We ran RPBE on rescaled PBEsol geometries on the (243) surface of TiN (Fm-3m) (unreconstructed, vicinal to N-ended (111), second lowest-energy edge termination in PBEsol at midway chemical potentials, whose least coordinated atom is N with 2 neighbours, stoichiometric) (remark: not checked against measurements; a single point with large forces left, so relaxing it would change the energy; may include a rearrangement that the flat terrace's cell can't make) and found that its surface energy σ (chemical potentials midway between the pure elements' limits) is 3.09 J m⁻².
We ran PBEsol on r²SCAN+rVV10 geometries on an unsupported 5-cation-layer HfO2 (001) slab cleaved from the antipolar Pbca phase (indexed with a = 10.0 Å, b = 5.2 Å, c = 5.0 Å, no adsorbates) (remark: not checked against measurements; it may have no barrier to the lower form; only metastable) and found that its surface energy σ (mean of both faces) is 1.77 J m⁻², its total energy relative to the bulk m-phase (P21/c) is 618.5 meV per cation and its magnitude of the vacuum-level step across the film is 0.00 eV.
We ran one-shot HSE06 on r²SCAN+rVV10 orbitals and geometries on a nonpolar o-phase (Pbcn) Hf0.5Zr0.5O2 (100) film with 6 layers of metal ions and vacuum on both sides (indexing cell 4.9 × 5.7 × 5.2 Å, alternate-plane Hf/Zr order, substitution per face: 1 NH for O per 30 Å²) (remark: not checked against measurements; it may have no barrier to the lower form; only metastable) and found that its surface energy σ (mean of both faces, relative to the crystal and free NH3 and H2O at 0 K) is 2.50 J m⁻² and its E_rel w.r.t. bulk monoclinic P21/c, NH3(g) and H2O(g) at 0 K is 853.1 meV per cation.
When an isolated (10-10)-oriented La2O3 film with 5 cation layers, taken from the hexagonal P-3m1 structure (indexed with a = 3.9 Å, b = 3.9 Å, c = 6.1 Å, no adsorbates) is calculated with r²SCAN on r²SCAN+rVV10 geometries (remark: not checked against measurements), the surface energy σ (mean of both faces) is 1.44 J m⁻², the ΔE relative to bulk P-3m1 hexagonal phase is 428.3 meV per cation and the magnitude of the vacuum-level step across the film is 0.03 eV.
When an isolated slab of 4 cation layers cleaved from bulk rutile GeO2 (P42/mnm) along the (110) plane (2×1 cell of area 36 Å², 1 O added to each side in a peroxo configuration) is calculated with r²SCAN on r²SCAN+rVV10 geometries (remark: not checked against measurements), the surface energy σ (mean of both faces, relative to the crystal and free O2 at 0 K) is 1.76 J m⁻², the ΔE vs. bulk rutile (P42/mnm) + free O2 at 0 K is 490.5 meV per cation, the adsorption energy per O atom as peroxide, relative to the bare film and O2 (negative if favorable) is 1.338 eV and the magnitude of the vacuum-level step across the film is 0.00 eV.
When a substrate-free ZrO2 film 6 cation layers thick, cut parallel to the (110) plane of the tetragonal P42/nmc crystal (Miller indices referred to a 3.6 × 3.6 × 5.2 Å cell, 2 HF adsorbed per 26 Å² surface cell on each side) is calculated with PBEsol on r²SCAN+rVV10 geometries (remark: not checked against measurements; it may have no barrier to the lower form; only metastable), the surface energy σ (mean of both faces, relative to the crystal and free HF at 0 K) is -0.95 J m⁻² and the formation energy relative to monoclinic P21/c bulk and gas-phase HF at 0 K is -182.5 meV per cation.
We ran PBEsol on r²SCAN+rVV10 geometries on a (-201) slab in vacuum with 6 cation layers cleaved from bulk θ-Al2O3 (space group C2/m) (11.8 × 2.9 × 5.6 Å cell setting, 2×1 lateral supercell, uptake of 4 H2O per 41 Å² of each surface) (remark: the same calculation in r2SCAN+rVV10 missed its lab check) and found that its surface energy σ (mean of both faces, relative to the crystal and free H2O at 0 K) is -0.91 J m⁻² and its reaction energy per H2O taken up by the bare film (negative if exothermic) is -1.408 eV.